First-principles data

compound; symmetry; method; result
Pd₁₅InBi₄; P4/mmm, No. 123; r2SCAN; "number of electrons in occupied 4d states per Pd atom 9.3; barycentre of the filled part of the Pd 4d band referenced to the Fermi energy -2.93 eV; number of electrons in occupied 5s states per In atom 1.2; barycentre of the filled part of the In 5s band referenced to the Fermi energy -6.10 eV; number of electrons in occupied 5p states per In atom 1.9; barycentre of the filled part of the In 5p band referenced to the Fermi energy -3.96 eV"
La4Pd3Zn; Pmm2; r2SCAN; "number of electrons in occupied 3d states per Zn atom 9.9; barycentre of the filled part of the Zn 3d band referenced to the Fermi energy -7.31 eV"
Mo₂Ru₅AlB₂; P4/mbm, No. 127; r2SCAN; "number of electrons in occupied 2p states per B atom 2.4; barycentre of the filled part of the B 2p band referenced to the Fermi energy -4.82 eV"
Ca₃Cu₂Al₂; Pbcm, No. 57; r2SCAN; "number of electrons in occupied 3d states per Cu atom 9.8; barycentre of the filled part of the Cu 3d band referenced to the Fermi energy -3.29 eV; number of electrons in occupied 3p states per Al atom 3.3; barycentre of the filled part of the Al 3p band referenced to the Fermi energy -1.77 eV"
PbVO₃Cl; Pnma, No. 62; r2SCAN+rVV10; "number of electrons in occupied 6s states per Pb atom 1.9; normalized first moment of the occupied Pb 6s projected density of states about the VBM -5.18 eV; number of electrons in occupied 6p states per Pb atom 0.9; normalized first moment of the occupied Pb 6p projected density of states about the VBM -2.68 eV; number of electrons in occupied 3d states per V atom 2.9; normalized first moment of the occupied V 3d projected density of states about the VBM -3.56 eV"
AcAg₂BSe₄; I222, No. 23; r2SCAN; "number of electrons in occupied 4p states per Se atom 4.5; normalized first moment of the occupied Se 4p projected density of states about the VBM -4.07 eV"
LuYCr₂O₈; F222, No. 22; r2SCAN+U; "number of electrons in occupied 3d states per Cr atom 3.9; normalized first moment of the occupied Cr 3d projected density of states about the VBM -4.97 eV; number of electrons in occupied 2p states per O atom 4.8; normalized first moment of the occupied O 2p projected density of states about the VBM -4.11 eV"
HfZrTiNi2Pd2As4; Pm; r2SCAN; "number of electrons in occupied 5d states per Hf atom 3.2; barycentre of the filled part of the Hf 5d band referenced to the Fermi energy -3.21 eV; number of electrons in occupied 4d states per Zr atom 3.1; barycentre of the filled part of the Zr 4d band referenced to the Fermi energy -2.95 eV; number of electrons in occupied 3d states per Ti atom 2.9; barycentre of the filled part of the Ti 3d band referenced to the Fermi energy -2.33 eV"